Computed values

Task: estimate the DFT-r2SCAN result for an O atom (bonded to 4 In; to 2 In and 1 Ga without the defect; 1.73 Å from the defect) at an O vacancy (charge +2; the missing O was bonded to 4 In; nearest metals In at 2.0 Å, In at 2.3 Å, In at 2.5 Å, In at 2.6 Å and In at 3.1 Å) in In-Ga-Zn oxide (amorphous, 4:1:1 metal atomic ratio) (remark: not checked against measurements; a learned potential made the glass; includes a lasting rearrangement of the glass; without the cell's charged background, about 0.2 eV higher per unit of positive charge; with the core hole its sign may differ).
Answer: ΔE_B(O 1s, initial state) with respect to the pristine-film O average 0.40 eV and initial-state ΔBE(O 1s) vs. the same atom without the defect 0.42 eV

Task: estimate the DFT-r2SCAN result for an O atom (bonded to 2 Ga and 1 Zn; 2.66 Å from the defect) at an O vacancy holding one H (charge +1; as H on metal; the missing O was bonded to 1 In, 1 Ga and 1 Zn; nearest metals Ga at 1.9 Å, In at 2.1 Å, Zn at 2.2 Å, Ga at 3.5 Å and Zn at 3.6 Å) in In-Ga-Zn oxide (amorphous, 1:4:1 metal atomic ratio) (remark: not checked against measurements; a learned potential made the glass; without the cell's charged background, about 0.2 eV higher per unit of positive charge; with the core hole its sign may differ).
Answer: ΔE_B(O 1s, initial state) with respect to the pristine-film O average 0.21 eV and initial-state ΔBE(O 1s) vs. the same atom without the defect 0.24 eV